Simulation summary

crystal  functional  result
tetragonal WSi2(001)/cubic RuAl(100) interface  r2SCAN+rVV10  interface separation energy 6.16 J/m2; shortest distance across the interface 2.22 Å; CPD 0.247 eV
Fd-3m Co3O4(110) on Pm-3m BaSnO3(110), fit 2  r2SCAN+rVV10  interface separation energy 2.78 J/m2; shortest distance across the interface 1.89 Å; interface dipole potential 0.426 eV